DFT results

r2SCAN with HSE06 band edges predicts that C on O's site in Mg3(BO3)2 (space group Pnnm) (site 4g at 0.25 0.68 0, in the growth that favours it most) (remark: further charges may be stable) has a formation energy ΔEf with the Fermi level at the center of the bandgap of 3.96 eV.
DFT (r2SCAN) predicts that a neutral V_Al center in Al3 C5 Zr3 (space group P63/mmc, #194) (site 4f at 1/3 2/3 0.18, Al-rich) has an unrelaxed defect formation energy of 5.52 eV and a change in total magnetic moment of 0.0 Bohr magnetons.
r2SCAN with HSE06 band edges gives a Cl_O center in Ge3 O4 (space group P42/mbc, #135) (site 8g at 0.33 0.83 0.25, in the growth that favours it most) a formation energy ΔEf with the Fermi level at the center of the bandgap of 2.20 eV.
DFT (r2SCAN) predicts that Al3 Ca2 Cu2 (2 0 -1) (space group C2/m, #12) (terminated by a half-occupied layer of Ca over Al) has a scalar surface stress ½ Tr f (positive if tensile) of 0.7 N/m.